{"compound": "formation of CH2CH2I* and H* from CH3CH2I* on the Rh(111) slab with EtCp preadsorbed at a surface density of 1.9 nm⁻²", "system": "periodic surface cell of 1.57 square nanometres", "method": "optB88-vdW//rev-vdW-DF2", "remark": "the same calculation in rev-vdW-DF2 missed its lab check on clean surfaces' barriers; the barrier may be too high, as the path starts above the reactants' lowest state; only an estimate, as no saddle converged; a reactant or product has no intact minimum; the clean surface's cell may differ in width; further bonds break past the saddle", "ΔETS relative to the clean surface (gas-phase reference for both) [eV]": 1.05}
{"compound": "reaction Ru(MeCp)2* → Ru(MeCp)* + (MeCp)* on Ru(0001) precovered with 7.5 CO per nm²", "system": "periodic surface cell of 1.59 square nanometres", "method": "RPBE//rev-vdW-DF2", "remark": "the clean surface was searched harder than the layer; the clean surface's value is doubtful", "ΔETS relative to the clean surface (gas-phase reference for both) [eV]": 1.12}
{"compound": "the reaction chd* → cyclo[CH2CHCHCHCHCH]* + H* on Ir(111) precovered with 1.9 hfac per nm²", "system": "1.61 nm² cell, chd: 1,3-cyclohexadiene, hfac: hexafluoroacetylacetonate", "method": "RPBE//rev-vdW-DF2", "remark": "the clean surface's cell may differ in width", "ΔETS relative to the clean surface (gas-phase reference for both) [eV]": 0.80}